First-principles data

Formula, Symmetry, Case, experimental value, Functional, Remark, EA [eV]
CuGaSSe, Cc, "(010) surface, 11.5 Å film", -, DFT (PBEsol), -, 4.1
Ga4P2AsSb, R3m, "(11-20)-oriented surface, 4.1 Å slab", -, DFT (PBE), -, 3.7
InGaAl2N4, I-4, "(1 0 0)-oriented surface, 9.0 Å slab", -, DFT (r2SCAN), -, 4.3
Sb2Se3, Pnma, "sheet, 2 layers", Sb2Se3 (Pnma): electron affinity = 4.15 eV, r2SCAN+D4, -, 4.2
orthorhombic ZnSiN2, -, "(0 1 0)-oriented surface, 12.6 Å slab", -, PBE+D3(BJ), -, 3.4
Hg2Zn3S4Se, Imm2, "(0 1 0)-oriented surface, 5.9 Å slab", -, hybrid DFT (HSE06), -, 3.8
Na3I2Br, P-6m2, "(11-20)-oriented surface, 8.6 Å slab", -, hybrid DFT (HSE06), -, 2.3
Sc2InN3, Immm, "(0 0 1)-oriented surface, 9.7 Å slab", -, DFT (PBE), -, 3.0
Li2TaNbO6, R-3, "(11-20)-oriented surface, 7.8 Å slab", -, HSE06@PBE, -, 3.5
WSeTe, Pm, "2D sheet, N = 2 layers", -, r2SCAN+D3(BJ), -, 3.7
Cd2ZnS2Se, I-4m2, "(100) surface, 8.1 Å film", -, PBE0@PBE, -, 3.5
stishovite (SiO2), P42/mnm, "(110) surface, 14.8 Å film", "SiO2 (amorphous): electron affinity = 0.9 eV (300 K, approximate)", rVV10, -, 4.2
NaCl-type CdS, -, "(0 0 1)-oriented surface, 16.2 Å slab", CdS (P63mc): electron affinity = 4.5 eV (approximate value), DFT (PBE), -, 4.9
InGaAl2Sb4, R3m, "(11-20)-oriented surface, 4.4 Å slab", -, DFT (PBEsol), -, 3.8
AgBP2S6, C2, "2D sheet, 1-layer slab", -, rVV10, -, 4.6
1T-PtSe2, P-3m1, "2D sheet, N = 2 layers", -, DFT (PBE), -, 4.6
GeSiO4, C2221, "(110) surface, 15.0 Å film", -, DFT (PBEsol), -, 4.1
BiSbTe3, C2/m, "2D sheet, N = 2 layers", -, PBE+D3(BJ), -, 4.3
CaZn2As2, P-3m1, "(11-20)-oriented surface, 4.2 Å slab", -, DFT (PBE), -, 3.1
MgTe, -, "(11-20) film, about 9 Å thick, with S for the outermost Te", -, DFT (PBE), -, 3.3
Sb2SeTe2, R3m, "sheet, 2 layers", -, HSEsol, doubtful, 5.2
zinc-blende AlSb, -, "(1 1 0)-oriented surface, 13.1 Å slab", "electron affinity = 3.65 eV (single crystal, (110) face, photoelectric threshold minus gap)", r2SCAN+rVV10, -, 4.3
MgZnO2, Pmc21, "(0 1 0)-oriented surface, 11.2 Å slab", -, DFT (PBEsol), -, 3.4
rock-salt SrS, Fm-3m, "(1 1 0)-oriented surface, 4.2 Å slab", -, DFT (PBEsol), -, 1.9
AlGa2N3, Imm2, "(1 0 0)-oriented surface, 7.9 Å slab", -, DFT (PBE), -, 3.7
In2AsSb, P3m1, "(11-20)-oriented surface, 9.0 Å slab", -, DFT (PBE), -, 4.0
HgZnSeTe, P3m1, "(11-20)-oriented surface, 12.9 Å slab", -, DFT (PBEsol), -, 4.6
Ge4Te3S, -, 2D sheet, -, DFT (PBE), -, 3.4
BN, -, 2D sheet, -, HSEsol, -, 0.9
Cd2AsPSe6, R3, "2D sheet, 1-layer slab", -, DFT-LDA, doubtful, 5.1
Mg2CdZnO4, P3m1, "(11-20)-oriented surface, 8.3 Å slab", -, hybrid DFT (HSE06), -, 3.6
In2Al3As4Sb, R3m, "(11-20)-oriented surface, 8.4 Å slab", -, DFT (PBEsol), -, 4.1